DFT results

Crystal  Space group  Case  Method  Remark  Surface energy γ [J/m^2]
(100)-oriented tetragonal AgTe2Se surface  I4/mmm, No. 139  5.8 Å film  PBE  -  0.28
(11-20)-oriented trigonal Si2CGe surface  P3m1, No. 156  6.9 Å film  PBE+D3(BJ)  doubtful: it includes the strain energy of another functional's geometry  0.60
(100)-oriented orthorhombic ZrPtSi2 surface  Pmn21, No. 31  8.2 Å film  PBE  -  1.14
(110)-oriented tetragonal GaAlN2 surface  P4/mmm, No. 123  16.6 Å film  PBE+D3(BJ)  doubtful: it includes the strain energy of another functional's geometry  1.67